Within RPBE//rev-vdW-DF2, *HCOOH → *COOH + *H on Mo(110) predosed with fluorine to 7.1 atoms nm⁻² (1.12 nm² surface supercell) (remark: the layer rearranges into a higher form than its reference, and a lower one may exist; the barrier may be too high, as the path starts above the reactants' lowest state) is found to have an activation barrier relative to the adsorbed reactant of 0.41 eV.
an O vacancy filled by one H in amorphous In-Ga-Zn oxide, In:Ga:Zn atomic ratio 1:3:2 (site average) was studied in HSE06 (relaxed in HSE06) (remark: a learned potential made the glass; not checked against measurements; leaves out levels buried in the valence band, so may be too shallow; some of its traps are shallow in r2SCAN, and may ionise in a larger cell), where its filled Kohn-Sham defect level relative to the conduction band minimum, charge -1 equals -1.29 eV.
An O vacancy holding one H (charge 0; as H on metal; the missing O was bonded to 3 Ga; nearest metals Ga at 1.7 Å, Ga at 2.2 Å, Ga at 2.4 Å, Ga at 3.1 Å and Zn at 3.5 Å) in amorphous Ga-Zn mixed oxide with a molar Ga-to-Zn ratio of 5:1 was studied in DFT-HSE06 (remark: not checked against measurements; a learned potential made the glass), where its energy of charge state q minus the mean energy of states q−1 and q+1 (q is never stable when positive) equals 0.51 eV.
A Ti substitutional (Ti_{Al}) in Al (aluminum) (space group Fm-3m, cubic) (supercell with 108 lattice sites) was studied in DFT-r2SCAN, where its local magnetic moment on Ti equals 0.00 μ_B.
an interstitial O2 molecule in a-InGaZnO of composition In:Ga:Zn = 1:4:1 (site: beside a void, form at q = 0: triplet O2, metal bonds: none on either O) was studied in HSE06 (relaxed in HSE06) (remark: a learned potential made the glass; not checked against measurements, and a related check on crystals missed; one site in one model), where its correlation energy U including structural relaxation equals -0.51 eV.
Within DFT-r2SCAN, Si on Hf's site next to Y on Hf's site in monoclinic HfO2 (space group P21/c) (charge -1, C1 symmetry, local vibrational mode: the highest of 3, mainly a stretch of O-Si) (remark: its lab check passed, but had no case like this; the structure may be metastable in r2SCAN) is found to have a ²⁸Si→³⁰Si isotope shift of the harmonic frequency for the defect's Si atom of -11.0 cm⁻¹ and a harmonic isotopic shift on replacing ¹⁶O with ¹⁸O at a site 1.63 Å from the defect's Si of -34.7 cm⁻¹.
An ordered alloy with zinc at a site fraction x = 1/8 on the aluminum sublattice of AlN (aluminum nitride) (space group P6_3mc, hexagonal) (wurtzite-type, uncharged Al7ZnN8 cell in space group P3m1, under pure shear stress along [-12-10] on (10-10), remaining stresses relaxed) was studied in DFT-r2SCAN, where its E_strain at shear strain γ = 1.4% equals 0.6 meV per atom, its E_strain at shear strain γ = 3.5% equals 3.7 meV per atom, its E_strain at shear strain γ = 7% equals 15.1 meV per atom, its E_strain at shear strain γ = 10.5% equals 34.5 meV per atom, its E_strain at shear strain γ = 14% equals 61.5 meV per atom and its E_strain at shear strain γ = 17.5% equals 94.9 meV per atom.
Within r2SCAN on r2SCAN+rVV10 geometries, the adsorbed product of the step SiMe3* → SiMe2* + Me* (earlier: SiMe3(NMe2) dissociates at its bond to NMe2) on bare Co(0001) slab (adsorbate coverage of 1.19 per nm²) (remark: the product may have lower forms) is found to have a work function after adsorption of 3.69 eV.